DFT results

At the rev-vdW-DF2//r2SCAN+rVV10 level, the reaction O-H* + WF6 → O-WF5* + HF (first ligand exchange) on hydroxylated hexagonal La2O3(0001) (10.0 OH nm⁻²) (1.20 nm² cell) (remark: r2SCAN+rVV10 missed its lab check on barriers; a higher saddle may lie on the way; other bonds change too) shows a transition-state energy (relative to the separated reactants) of -1.90 eV and a reverse barrier (from the adsorbed products) of 0.80 eV.